First-principles data

* LiLuF4 [P2/c]: DFT (PBEsol) shortest interatomic distance involving Lu 2.234 Å